Calculated properties

ωB97M-V/SMD//B3LYP-D4 gives the Ge-O hydrolysis step in acidic wet etching of GeO2 (modeled by the Ge(OH)3-OGe(OH)3 cluster) with aqueous H3O⁺ (6 additional explicit water molecules, 1 M etchant, associative mechanism) (remark: this method missed its lab check; probably too high, as the hydronium must stay beside the bond) an electronic energy of INT3 (adduct) relative to the separated reactants of -46.5 kJ/mol, an E_elec rel. to isolated reactants (TS4, Ge-O breaking) of -36.9 kJ/mol and an electronic energy change from the isolated reactants to the product complex of -58.9 kJ/mol.